{"formula": "Zn in place of one Ni atom 0.3 Å below the Ni/Si-terminated NiSi(111) surface", "case": "axes b < a < c, Zn relaxes off the site", "xc": "rev-vdW-DF2", "remark": "this method missed its lab check on pure metals", "E_sub (Zn from Zn(s), Ni to FM Ni(s)) [eV]": 0.92, "E_seg (vs. equivalent site 4.0 Å deep, negative when this site is preferred) [eV]": -1.10}
{"formula": "low-density a-InGaZnO4 model with ρ = 4.75 g·cm⁻³", "case": "Zn atom (bonded to 4 O at 1.89 to 2.32 Å), defect-free quenched configuration #3", "xc": "HSE06 on r2SCAN geometries", "remark": "such values missed their lab check; a learned potential made the glass", "C_Q(⁶⁷Zn) [MHz]": 38.1}
{"formula": "a 6-atom Rh cluster on monolayer MoS2", "case": "lowest form found, unreacted with the surface", "xc": "HSE06+D3(BJ)//r2SCAN+rVV10", "remark": "the same calculation in r2SCAN+rVV10 missed its lab check", "energy gain per atom on clustering of isolated adatoms (positive if clustering is favorable) [eV]": 0.67, "energy released per atom on forming the adsorbed cluster from free gas-phase atoms (positive if exothermic) [eV]": 3.39, "fragmentation energy into adsorbed clusters of 4 and 2 atoms [eV]": 1.23}
{"formula": "EtNH2 adsorbed on bare Cu(111)", "case": "coverage 1.14 per nm², intact", "xc": "vdW-DF2", "remark": "the same calculation in r2SCAN+rVV10 missed its lab check", "adsorption energy (negative if bound) [eV]": -0.64}